Calculated properties

Crystal, Case, Method, Remark, Result
the gas-phase reaction AlH(CH3)F → Al(CH3)F + H, -, PBE0-D3(BJ), not checked against measurements, "298 K enthalpy of reaction 333.9 kJ/mol; ΔrS at 298 K, 1 bar 111 J/(mol K)"
gas-phase oxidative addition Rh(C2H4)(acac) + H2O → RhH(C2H4)(acac)(OH), acac: acetylacetonate, ωB97M-V//ωB97X-D3(BJ), "this method missed its lab check on transition metals' reaction enthalpies; a species has a lower, rearranged form", H(products) − H(reactants) at 298 K -24.8 kJ/mol; Gibbs free energy of reaction at 100 °C and 1 bar 31.9 kJ/mol; Gibbs free energy of reaction at 200 °C and 1 bar 47.2 kJ/mol; Gibbs free energy of reaction at 300 °C and 1 bar 62.3 kJ/mol; Gibbs free energy of reaction at 400 °C and 1 bar 77.3 kJ/mol
gas-phase reaction CoI2 → CoI + I, -, CCSD(T)//PBE0-D3(BJ), not checked against measurements; spin-orbit coupling is treated only roughly; a large T1 diagnostic, 298 K enthalpy of reaction 298.7 kJ/mol
gas-phase reaction Ru(Me-amd)2(CO)2 → Ru(Me-amd)(CO)2 + Me-amd, "Me-amd: N,N'-dimethylacetamidinate", rev-vdW-DF2//PBE0-D3(BJ), not checked against measurements, 298 K enthalpy of reaction 313.2 kJ/mol
gas-phase reaction Si(iPr)Cl3 → SiHCl3 + propene, -, ωB97M-V//PBE0-D3(BJ), not checked against measurements, "molar enthalpy of reaction, Δ_rH_m, at 298 K 137.9 kJ/mol; free energy change ΔG for the reaction at 298 K, 1 bar 88 kJ/mol; free energy change ΔG for the reaction at 500 K, 1 bar 52 kJ/mol; free energy change ΔG for the reaction at 700 K, 1 bar 18 kJ/mol"
"MoCl₄ + SiH₂ → Mo(SiH₂Cl)Cl₃ (insertion, gas phase)", -, PW6B95-D3(BJ)//ωB97X-D3(BJ), the same calculation in ωB97M-V missed its lab check on transition metals' reaction enthalpies, H(products) − H(reactants) at 298 K -242.3 kJ/mol
gas-phase reaction TiI4 → TiI3 + I, -, RPBE//PBE0-D3(BJ), not checked against measurements, 298 K enthalpy of reaction 236.8 kJ/mol
gas-phase reaction SiMe3(iPr) → SiHMe3 + propene, -, ωB97M-V//PBE0-D3(BJ), not checked against measurements, "molar enthalpy of reaction, Δ_rH_m, at 298 K 115.1 kJ/mol; free energy change ΔG for the reaction at 298 K, 1 bar 66 kJ/mol; free energy change ΔG for the reaction at 500 K, 1 bar 31 kJ/mol; free energy change ΔG for the reaction at 700 K, 1 bar -2 kJ/mol"
"H + BBr₃ → HBr + BBr₂ (abstraction, gas phase)", -, CCSD(T)//ωB97X-D3(BJ), -, H(products) − H(reactants) at 298 K 48.3 kJ/mol
gas-phase formation of MoOClF₃ and SiH₂ClF from MoOF₄ and SiH₂Cl₂ via ligand exchange, -, PW6B95-D3(BJ)//ωB97X-D3(BJ), not checked against measurements, H(products) − H(reactants) at 298 K -28.9 kJ/mol
gas-phase reaction SeH(OiPr) → Se + iPrOH, -, ωB97M(2)//PBE0-D3(BJ), not checked against measurements, "molar enthalpy of reaction, Δ_rH_m, at 298 K 100.1 kJ/mol"
the gas-phase protolysis MoF6 + CH3CH(CH3)OH → Mo(CH3CH(CH3)O)F5 + HF, -, PBE0-D3(BJ)//ωB97X-D3(BJ), the same calculation in ωB97M-V missed its lab check on transition metals' reaction enthalpies, H(products) − H(reactants) at 298 K -44.7 kJ/mol
gas-phase reaction ZnCl(OEt) → ZnHCl + MeCHO, -, CCSD(T)//PBE0-D3(BJ), not checked against measurements, "molar enthalpy of reaction, Δ_rH_m, at 298 K 89.1 kJ/mol"
gas-phase formation of SiHBr₃ and Al(CH₃)₂Br from SiBr₄ and AlH(CH₃)₂ via ligand exchange, -, r2SCAN-D4//ωB97X-D3(BJ), not checked against measurements, H(products) − H(reactants) at 298 K -94.4 kJ/mol
gas-phase ligand exchange via proton transfer WCl₆ + (CH₃)₂NNH₂ → W(CH₃N(CH₃)NH)Cl₅ + HCl, -, PBE0-D3(BJ)//ωB97X-D3(BJ), the same calculation in ωB97M-V missed its lab check on transition metals' reaction enthalpies, H(products) − H(reactants) at 298 K -57.6 kJ/mol
gas-phase reaction W(NMe2)5 → WH(NMe2)4 + MeN=CH2, -, ωB97M(2)//PBE0-D3(BJ), not checked against measurements, "molar enthalpy of reaction, Δ_rH_m, at 298 K 136.1 kJ/mol"
gas-phase reaction Ti(OMe)3(OEt) → Ti(OH)(OMe)3 + C2H4, -, PBE0-D3(BJ), not checked against measurements, "molar enthalpy of reaction, Δ_rH_m, at 298 K 78.2 kJ/mol; molar reaction entropy Δ_rS_m at 298 K and 1 bar 165 J/(mol K)"
gas-phase silylation reaction SiBr₄ + SiH₄ → SiH₃SiBr₃ + HBr, -, PW6B95-D3(BJ)//ωB97X-D3(BJ), not checked against measurements, H(products) − H(reactants) at 298 K 71.3 kJ/mol
gas-phase reaction TaCl5 + H2 → TaHCl4 + HCl, -, ωB97M-V//PBE0-D3(BJ), not checked against measurements, "molar enthalpy of reaction, Δ_rH_m, at 298 K 104.3 kJ/mol; free energy change ΔG for the reaction at 298 K, 1 bar 93 kJ/mol; free energy change ΔG for the reaction at 500 K, 1 bar 85 kJ/mol; free energy change ΔG for the reaction at 700 K, 1 bar 78 kJ/mol"
the gas-phase reaction Al(CH3CH(CH3)O)(CH3)2 + Si(O)(OSiH3)3 → Al(CH3CH(CH2)O)(CH3)2 + Si(OH)(OSiH3)3, "second reactant: a molecular model of a non-bridging oxygen, which is an Si-O radical; surface modeled: silica", PW6B95-D3(BJ)//ωB97X-D3(BJ), "not checked against measurements; the pair has a much lower bound form, so the molecule may stay on the site instead", H(products) − H(reactants) at 298 K -75.0 kJ/mol
the gas-phase reaction TiCp2Me2 + H2 → TiCpHMe2 + CpH, -, CCSD(T)//PBE0-D3(BJ), not checked against measurements, "molar enthalpy of reaction, Δ_rH_m, at 298 K 182.9 kJ/mol"
gas-phase reaction LaMe3 + H2O → LaMe2(OH) + CH4, -, PBE0-D3(BJ), not checked against measurements, "molar enthalpy of reaction, Δ_rH_m, at 298 K -191.6 kJ/mol; molar reaction entropy Δ_rS_m at 298 K and 1 bar -5 J/(mol K)"
gas-phase reaction SeH(iPr) → SeH2 + propene, -, ωB97M(2)//PBE0-D3(BJ), not checked against measurements, "molar enthalpy of reaction, Δ_rH_m, at 298 K 85.1 kJ/mol"
gas-phase reaction Bi(OEt)3 + H2O → Bi(OH)(OEt)2 + EtOH, -, r2SCAN-D4//PBE0-D3(BJ), not checked against measurements, "molar enthalpy of reaction, Δ_rH_m, at 298 K 0.8 kJ/mol"
the gas-phase reaction Sn(tBu)(NMe2)3 + H2O → Sn(NMe2)3(OH) + isobutane, -, PBE0-D3(BJ), not checked against measurements, "molar enthalpy of reaction, Δ_rH_m, at 298 K -45.9 kJ/mol; molar reaction entropy Δ_rS_m at 298 K and 1 bar 38 J/(mol K)"
gas-phase reaction SnH3Br → SnH2 + HBr, -, CCSD(T)//PBE0-D3(BJ), not checked against measurements, "molar enthalpy of reaction, Δ_rH_m, at 298 K 168.7 kJ/mol"
gas-phase reaction W(CH3)6 → W(CH2)(CH3)4 + CH4, -, rev-vdW-DF2//PBE0-D3(BJ), "not checked against measurements; a species has a lower, rearranged form", 298 K enthalpy of reaction -11.9 kJ/mol
the gas-phase reaction InF3 + H2S → InF2(SH) + HF, -, ωB97M(2)//PBE0-D3(BJ), not checked against measurements, "molar enthalpy of reaction, Δ_rH_m, at 298 K -47.7 kJ/mol"
the gas-phase reaction CH3C(O)OH + cyclo[OSiH2OSiH2] → CH3C(O)OSiH2OSiH2OH, second reactant: a molecular model of a siloxane ring of two Si; surface modeled: silica, CCSD(T)//ωB97X-D3(BJ), not checked against measurements, H(products) − H(reactants) at 298 K -136.2 kJ/mol
the gas-phase reaction IrCp(chd) + NH3 → Ir(NH2)(chd) + CpH, "chd: 1,3-cyclohexadiene", PBE0-D3(BJ), not checked against measurements, "molar enthalpy of reaction, Δ_rH_m, at 298 K 190.4 kJ/mol; molar reaction entropy Δ_rS_m at 298 K and 1 bar 41 J/(mol K)"
gas-phase reaction Si2H6 + H2O → SiH3(OH) + SiH4, -, r2SCAN-D4//PBE0-D3(BJ), not checked against measurements, "molar enthalpy of reaction, Δ_rH_m, at 298 K -78.2 kJ/mol"
the gas-phase reaction HF + Si(CH3)(OSiH3)3 → CH4 + SiF(OSiH3)3, second reactant: a molecular model of a methyl; surface modeled: a low-k organosilicate, CCSD(T)//ωB97X-D3(BJ), not checked against measurements, H(products) − H(reactants) at 298 K -147.4 kJ/mol